Zn40Fe4TiZr [F-43m, #216]
functional: SevenNet-0 (machine-learned potential)
transverse speed of sound in a polycrystal: 1.831 km/s
elastic Debye temperature: 251.8 K

Tl2Li3Br5 [C2/m, #12]
functional: DFT-PBEsol
transverse speed of sound in a polycrystal: 1.274 km/s
elastic Debye temperature: 142.2 K

Na2Rb3CsAs2 [P3m1, #156]
functional: MACE-MPA-0 (machine-learned potential)
transverse speed of sound in a polycrystal: 1.466 km/s
elastic Debye temperature: 143.1 K

NiCu3Ti12 [I4/mmm, #139]
functional: PET-OMat-S (machine-learned potential)
transverse speed of sound in a polycrystal: 2.999 km/s
elastic Debye temperature: 399.3 K

Pb3SrNaB3N6 [R-3m, #166]
functional: DFT-HSE06
transverse speed of sound in a polycrystal: 2.497 km/s
elastic Debye temperature: 332.7 K

GaIn3AlPt [I212121, #24]
functional: DFT-r2SCAN
transverse speed of sound in a polycrystal: 1.760 km/s
elastic Debye temperature: 211.2 K

SrAuP [Cmc21]
functional: DFT-r2SCAN
transverse speed of sound in a polycrystal: 1.795 km/s
elastic Debye temperature: 203.8 K

K3Rb2AuO2Te [P-4m2]
functional: DFT-PBEsol
transverse speed of sound in a polycrystal: 1.675 km/s
elastic Debye temperature: 177.6 K

Ca4Sr2SeTe5 [C2/m, #12]
functional: PET-MAD-S 1.6+D3(BJ) (machine-learned potential)
transverse speed of sound in a polycrystal: 2.394 km/s
elastic Debye temperature: 248.1 K

Zn3Cd3S4Se2 [C2, #5]
functional: DFT-PBEsol
transverse speed of sound in a polycrystal: 2.154 km/s
elastic Debye temperature: 253.8 K

Ga10CuFe3Ba2 [Cm, #8]
functional: PET-OMat-S (machine-learned potential)
transverse speed of sound in a polycrystal: 2.249 km/s
elastic Debye temperature: 276.6 K

Sn2Hg2AgCu3Te8 [C2, #5]
functional: PET-MAD-S 1.6 (machine-learned potential)
transverse speed of sound in a polycrystal: 1.586 km/s
elastic Debye temperature: 168.2 K

Nb2TiHfSc4Ge4 [I-42m, #121]
functional: MACE-MPA-0 (machine-learned potential)
transverse speed of sound in a polycrystal: 2.771 km/s
elastic Debye temperature: 344.5 K

MgCdSn2O6 [R3]
functional: SevenNet-0 (machine-learned potential)
transverse speed of sound in a polycrystal: 2.855 km/s
elastic Debye temperature: 409.6 K

Bi3Ga2AlCs3H3 [R3, #146]
functional: DFT-r2SCAN
transverse speed of sound in a polycrystal: 1.630 km/s
elastic Debye temperature: 172.9 K

Cd2ZnHg5S6Se2 [P1]
functional: MACE-MPA-0 (machine-learned potential)
transverse speed of sound in a polycrystal: 1.507 km/s
elastic Debye temperature: 168.7 K

AlCo8NbTi2 [Fmmm, #69]
functional: SevenNet-0 (machine-learned potential)
transverse speed of sound in a polycrystal: 2.571 km/s
elastic Debye temperature: 375.5 K

InAu3Cu5 [Imm2, #44]
functional: PET-MAD-S 1.6 (machine-learned potential)
transverse speed of sound in a polycrystal: 1.577 km/s
elastic Debye temperature: 216.5 K

ZnLa2Ca [Immm, #71]
functional: DFT-PBEsol
transverse speed of sound in a polycrystal: 1.880 km/s
elastic Debye temperature: 200.7 K

Ta2Zr4Si3C2 [C2, #5]
functional: DFT-r2SCAN
transverse speed of sound in a polycrystal: 2.692 km/s
elastic Debye temperature: 348.6 K

U3ZrS4Se4 [Pm, #6]
functional: MACE-MPA-0 (machine-learned potential)
transverse speed of sound in a polycrystal: 2.243 km/s
elastic Debye temperature: 271.9 K

Cs8S2TeSe [C2/m]
functional: MACE-MPA-0 (machine-learned potential)
transverse speed of sound in a polycrystal: 1.382 km/s
elastic Debye temperature: 124.4 K

FeCo3B4 [Cm]
functional: PET-OMat-S (machine-learned potential)
transverse speed of sound in a polycrystal: 4.316 km/s
elastic Debye temperature: 722.5 K

Ni2VTiSi3Ge [C2/m, #12]
functional: MACE-MPA-0 (machine-learned potential)
remark: doubtful: it relaxed to a cell whose proportions differ from the given one's by over 8%
transverse speed of sound in a polycrystal: 3.004 km/s
elastic Debye temperature: 432.4 K

Co6Zn2CdSi3 [Cmmm]
functional: SevenNet-0 (machine-learned potential)
transverse speed of sound in a polycrystal: 2.638 km/s
elastic Debye temperature: 386.5 K

Ni2BiSbAsP [P21]
functional: PET-OMat-S (machine-learned potential)
transverse speed of sound in a polycrystal: 2.204 km/s
elastic Debye temperature: 278.8 K

InPd6Gd2 [P-3m1, #164]
functional: DFT-PBEsol
transverse speed of sound in a polycrystal: 1.520 km/s
elastic Debye temperature: 193.7 K

Ga3AlIn4Zr8 [I4/mmm, #139]
functional: PET-MAD-S 1.6 (machine-learned potential)
transverse speed of sound in a polycrystal: 2.498 km/s
elastic Debye temperature: 303.9 K

Au2RhIr3La4 [Cm, #8]
functional: MACE-MPA-0 (machine-learned potential)
transverse speed of sound in a polycrystal: 1.511 km/s
elastic Debye temperature: 176.3 K

Ti3Pt5Ag4 [Cm]
functional: PET-OMat-S (machine-learned potential)
transverse speed of sound in a polycrystal: 1.540 km/s
elastic Debye temperature: 203.0 K

SnZnPd2La2 [Pmc21, #26]
functional: DFT-r2SCAN
transverse speed of sound in a polycrystal: 1.468 km/s
elastic Debye temperature: 173.4 K

Rh2Cs2Se3S [Cm, #8]
functional: MACE-MPA-0 (machine-learned potential)
transverse speed of sound in a polycrystal: 2.022 km/s
elastic Debye temperature: 228.5 K